{"compound": "HfZrON2", "space_group": "I4mm", "method": "r²SCAN", "mh (∥ ab) [mₑ]": 0.46}
{"compound": "NaCr3V2Se8", "space_group": "C2/m", "method": "r²SCAN", "hole effective mass along a direction 13° from [10−1] [mₑ]": 1.2, "hole eff. mass (b direction) [mₑ]": 1.8, "hole effective mass along a direction 28° from [101] [mₑ]": 3.0}
{"compound": "Cs2TlNiOF5", "space_group": "I4mm", "method": "r²SCAN+U", "mh (∥ ab) [mₑ]": 1.9}
{"compound": "Sr2Mg2As3", "space_group": "C2/m", "method": "r²SCAN+rVV10", "hole eff. mass (b direction) [mₑ]": 0.25, "hole mass 15° off the ab-plane normal [mₑ]": 1.1, "effective mass of holes at 15° to the a-axis [mₑ]": 3.9}